Calculated properties

rev-vdW-DF2 run on reaction MoH2(EtCp)2(g) + 4 H2(g) → Mo(s) + 7 C2H4(g) (remark: this method missed its lab check, putting depositions too far uphill) finished: electronic reaction energy = 2.51 eV, reaction free energy with each gas at 1 bar (200 °C) = 0.55 eV, reaction free energy with each gas at 1 bar (300 °C) = 0.05 eV, reaction free energy with each gas at 1 bar (400 °C) = -0.43 eV
harmonic transition-state theory on r2SCAN+rVV10//rev-vdW-DF2 run on bond cleavage in adsorbed SiClN(C(CH3)(NCH(CH3)2))(CH(CH3)2) yielding the adsorbates iPr-amd and SiCl on silicon-terminated CoSi2(111), iPr-amd: N,N'-diisopropylacetamidinate (remark: the same calculation in rev-vdW-DF2 missed its lab check on barriers) finished: log10 of the forward rate constant in s⁻¹ (200 °C) = 0.2, log10 of the forward rate constant in s⁻¹ (300 °C) = 2.5, log10 of the forward rate constant in s⁻¹ (400 °C) = 4.0, log10 of the backward rate constant in s⁻¹ (300 °C, per site at unit coverages) = 0.4
r2SCAN+rVV10 run on a shorted capacitor of polar (Pca21) Hf0.5Zr0.5O2 (001) between NiO2-ended LaNiO3(001) electrodes, 8 cation planes thick, ordered alloy, cubic perovskite LaNiO3 strained to fit the film, abrupt single-domain model, polarization counted from cubic fluorite (remark: not checked against measurements) finished: mean out-of-plane polar cation-anion offset in the bulk = 0.29 Å
r2SCAN-D4//PBE0-D3(BJ) run on the gas-phase reaction Rh(allyl)3 + H2 → Rh(allyl)2H + propene (remark: not checked against measurements; oxidative addition wasn't searched) finished: activation enthalpy at 298 K (one step, from separated reactants) = 94.4 kJ/mol
RPBE run on a 6-atom Cu cluster on Al(111), unreacted with the surface (remark: the same calculation in r2SCAN+rVV10 missed its lab check) finished: energy of the heaped or upright form less the flat-lying form = 0.61 eV
r2SCAN+rVV10//PBE0-D3(BJ) run on gas-phase reaction SiH3OC(CF3)(CHC(CF3)(O)) → SiHOC(CF3)(CHC(CF3)(O)) + H2 (remark: not checked against measurements; a ground state's spin is unsure) finished: reaction enthalpy at 298 K = 115.6 kJ/mol
RPBE//rev-vdW-DF2 run on cyclo[CH2CHCHCHCHCH] on Ru/Si-terminated RuSi(110) in the CsCl structure type (remark: the same calculation in rev-vdW-DF2 missed its lab check) finished: formation energy (against CH4(g) and H2(g)) = 7.63 eV
scalar-relativistic Hartree-Fock run on neutral Ne atom interacting with a neutral Tl atom in vacuum, lowest-lying state found, measured from the free-atom dissociation limit (remark: not checked against measurements; lacks spin-orbit coupling, which matters here) finished: interaction energy (0.9 Å apart) = 163.9 eV, interaction energy (1 Å apart) = 106.7 eV, interaction energy (1.1 Å apart) = 69.87 eV, interaction energy (1.2 Å apart) = 45.66 eV, interaction energy (1.3 Å apart) = 29.66 eV, interaction energy (1.4 Å apart) = 19.44 eV